r²SCAN+rVV10 on rescaled r²SCAN geometries run on trigonal ditantalum nitride (Ta2N) (space group P-31m), S at a vacancy trap on the N sublattice, lowest-energy N site, S coordinated to 6 Ta (remark: not checked against measurements; the lowest interstitial has a host atom off its site, which may take a high barrier to reach; in the undisturbed crystal it would dissolve less, bind to vacancies more strongly and perhaps move faster) finished: interstitial S–vacancy binding energy without zero-point correction (positive = attractive) = 2.67 eV, vacancy trap binding energy for the sulfur interstitial (attraction positive, r2SCAN ZPVE included) = 2.67 eV